Calculated properties

Crystal & Space group & System & Method & Remark & Isotropic hyperfine parameter a(⁶⁹Ga) [MHz] & Axial hyperfine coupling constant b of ⁶⁹Ga (with A∥ = a + 2b) [MHz] \\
\hline
β-gallium sesquioxide & C2/m & O–O complex (O_i–O_i), charge +1, spin 1/2, about C1 symmetry, nucleus: Ga with 6 O at 1.92 to 2.08 Å, 2.94 Å from the atom with the most spin & HSE06 hybrid DFT & this charge is never the stable one; the isotropic part lacks core polarization & -18.2 & 0.10 \\